Computed values

We ran PET-MAD-S 1.6+D3(BJ) (machine-learned potential) on CdHg2Zn3Se6 (P3m1) and found that its shear modulus (Hill average) is 19.82 GPa, its Young's modulus (Hill average) is 53.07 GPa, its elastic constant C11 is 82.28 GPa, its elastic constant C12 is 38.66 GPa, its elastic constant C13 is 37.33 GPa and its elastic constant C33 is 106.1 GPa.
When HfSc2MgO6 (R3) is calculated with LDA, the mean electron mass is 2.10 electron masses.
When Cs2InGaSe4 (C2) is calculated with r2SCAN+D4, the mean electron mass is 0.31 electron masses.
We ran PBEsol on Pb6SSe3Te2 (Pmm2) and found that its volume is 29.6 Å³ per atom.
We ran r2SCAN on Rb2MgC2O6 (R-3m) and found that its lowest optical phonon at the zone centre (negative if imaginary) is 79.69 cm⁻¹, its mean lattice thermal conductivity at 300 K is 1.899 W/(m K), its lattice thermal conductivity across the c axis at 300 K is 2.333 W/(m K), its lattice thermal conductivity along the c axis at 300 K is 1.030 W/(m K) and its mean lattice thermal conductivity at 300 K with a single isotope of each element is 1.908 W/(m K).
We ran PET-MAD-S 1.6 (machine-learned potential) on VTaSi4 (Cm) and found that its energy of formation is -0.07 eV per atom.
When Mg2AuZn3 (R-3m) is calculated with MACE-MPA-0 (machine-learned potential), the elastic constant C44 is 35.61 GPa, the Poisson's ratio (Hill average) is 0.293, the longitudinal speed of sound in a polycrystal is 4.079 km/s, the transverse speed of sound in a polycrystal is 2.205 km/s and the elastic Debye temperature is 284.5 K.
When ordered In0.5Ga0.5S (P2_1/m) (biaxially strained by +2.4% in the (010) plane) is calculated with PBEsol (remark: without LO-TO splitting), the top optical phonon is 406 cm⁻¹.